## CuCrF6 in R-3
r2SCAN+U results
mean atomic volume: 11 Å³ per atom

## monoclinic Ir<sub>3</sub>Ba<sub>2</sub>O<sub>8</sub> in No. 12
r2SCAN results
mean atomic volume: 15 Å³ per atom